Calculated properties

Within HSE06@PBE, PbCdSe2 in Cm is found to have a computed smallest direct gap of 1.424 eV. Within PET-OMAD-S (machine-learned potential), WMoRh3Al7 in P312 is found to have an atomic volume of 14.5 Å^3/atom.